{"compound": "(010)-oriented InGaAsP surface", "space_group": "Pmc2_1", "system": "slab thickness = 14.3 Å", "method": "PBE", "ionization energy [eV]": 4.82}